Simulation summary

When RuAcSi (space group P4/nmm) is calculated with DFT (r2SCAN), the V/N is 23.8 A^3/atom.
We ran r²SCAN+rVV10 on RuBi4I2 (space group I4/m) and found that its magnetic moment per atom is 0.00 μ_B/atom.
We ran the learned potential PET-MAD, at its own relaxed structure and not DFT's on Zn$_4$La$_3$KTe$_2$ (space group R$\bar{3}$m) and found that its V$_0$ (MLIP-relaxed structure) is 29.01 A^3/atom, its MLIP formation energy (MLIP-relaxed structures) is -0.922 eV atom⁻¹ and its formation energy with respect to competing phases, with relaxations and energies from the same ML interatomic potential is 48 meV atom⁻¹.
We ran DFT (r2SCAN) on ZrNi$_2$Sb (space group P6$_3$/mmc) and found that its crystal density is 8.68 g/cm^3, its formation energy ΔE$_{cp}$ relative to the most competing phases is 30 meV atom⁻¹, its cohesive energy of the solid is 4.97 eV atom⁻¹ and its total density of states (TDOS) at E$_F$ is 0.71 per eV per atom.
We ran DFT-PBEsol on C11b molybdenum disilicide and found that its electrical resistivity of a square nanowire 8 nm wide at room temperature is 23.3 μΩ-cm.
We ran hybrid DFT (HSE06) on MoZnBa$_2$O$_6$ (space group P4/mmm) and found that its formation energy per atom is -2.24 eV atom⁻¹.
We ran r²SCAN+rVV10 on BiAsTeS$_2$ (space group R3m) and found that its crystal density is 6.15 g/cm^3, its formation energy ΔE$_{cp}$ relative to the most competing phases is 31 meV atom⁻¹ and its cohesive energy of the solid is 3.08 eV atom⁻¹.
When sodium thioarsenate (Na$_3$AsS$_4$) (space group Cmc2$_1$) is calculated with DFT (r2SCAN), the formation energy per atom is -0.86 eV atom⁻¹.
We ran hybrid DFT (HSE06) on sodium thioantimonite (Na$_3$SbS$_3$) (space group R3m) and found that its computed E$_g$^dir is 1.63 eV.
When CuLiTeBr$_6$ (space group R3) is calculated with r²SCAN+D4, the largest principal effective mass of holes is 38.38 m₀, the m*$_{DOS}$,h is 9.50 m₀, the splitting between the top two valence bands at the VBM is 0.00 eV, the smallest separation ΔE$_{min}$ to the next band for near-edge hole states is 0.00 eV and the average in-plane m$_h$* is 3.44 m₀.
When iodine monochloride (ICl) (space group P2$_1$/c) is calculated with HSE06+D3, the computed E$_g$^dir is 2.95 eV and the crystal density is 4.06 g/cm^3. Experimentally, ICl (P21/c) has a density of 3.66 g/cm³ (β, 273 K).
When thorium tungstate (ThW$_2$O$_8$) (space group P422) is calculated with DFT (r2SCAN), the V/N is 14.4 A^3/atom.
When Ti2CS (space group P63/mmc) is calculated with r²SCAN+rVV10, the formation energy per atom is -1.47 eV atom⁻¹.
We ran DFT (r2SCAN) on CdPtSr (space group P$\bar{6}$2m) and found that its magnetic moment per atom is 0.00 μ_B/atom.
When BiNaSe$_2$ (space group R$\bar{3}$m) is calculated with r²SCAN, of the electrons alone, at long wavelengths, the n is 3.032 and the linear birefringence is 0.853.
When AlLiCs$_2$Cl$_6$ (space group Fm$\bar{3}$m) (gap: HSE06, wavelength: 589, thickness: 500) is calculated with r²SCAN+rVV10 with independent particles and HSE06's gap, at 589 nm, the index of refraction at λ = 589 nm (if hν is below the direct bandgap) is 1.77 and the birefringence at 589 nm (if below the direct band gap) is 0.000.
When PdAs$_6$P (space group Pm$\bar{3}$m) is calculated with DFT (LDA), the magnetic moment per atom is 0.00 μ_B/atom.
When BaBiO2I (space group Cmcm) is calculated with DFT (r2SCAN), the crystal density is 6.56 g/cm^3, the formation energy ΔE$_{cp}$ relative to the most competing phases is -75 meV atom⁻¹ and the cohesive energy of the solid is 4.27 eV atom⁻¹.
When P3NSe3 (space group R3) is calculated with r²SCAN+rVV10, the lowest zone-center optical phonon frequency is 89 cm-1 and the top of the phonon spectrum at Γ with the LO–TO correction applied is 810 cm-1.
We ran DFT (r2SCAN) on Cu$_2$TlS$_2$ (space group Pnma) and found that its crystal density is 7.07 g/cm^3, its formation energy ΔE$_{cp}$ relative to the most competing phases is 47 meV atom⁻¹, its cohesive energy of the solid is 3.46 eV atom⁻¹ and its total density of states (TDOS) at E$_F$ is 0.67 per eV per atom.
When sodium ditungstate (Na$_2$W$_2$O$_7$) (space group P$\bar{1}$) is calculated with r²SCAN+rVV10, the magnetic moment per atom is 0.00 μ_B/atom.
When Li4PdBi5 (space group P4/mmm) is calculated with r²SCAN+rVV10, the spin polarization of the current (negative for minority spin) is 0.0 %, the √⟨v_F²⟩ is 11.11 10⁵ m/s, the min. plasma freq. over all directions is 2.65 eV, the resistivity–MFP product is 12.8 10⁻¹⁶ Ω m², the ρ$_{0λ}$ along the optimal transport axis is 9.4 10⁻¹⁶ Ω m² and the ρ$_{0λ}$ along the worst transport axis is 45.6 10⁻¹⁶ Ω m².
When Li2BaAg2Bi2 (space group R-3m) is calculated with anisotropic Eliashberg theory in PBEsol, the critical temperature within the anisotropic Migdal–Eliashberg formalism is 0.0 K.
We ran DFT (r2SCAN) on ReTaS (space group P4/nmm) and found that its formation energy per atom is -0.47 eV atom⁻¹.